Calculated properties

Crystal & Symmetry & Case & Functional & Result \\
\hline
tetragonal HfPt₆Al & P4/mmm & - & LDA (VWN) & density of states within about 0.4 eV of the Fermi level 0.478 states/eV per atom \\
rhombohedral MgYRh₄Sb₂ & R3̄m & (112̄0) face, thickness t = 4.4 Å & HSE06 & density of states within about 0.2 eV of the Fermi level 0.210 states/eV per atom \\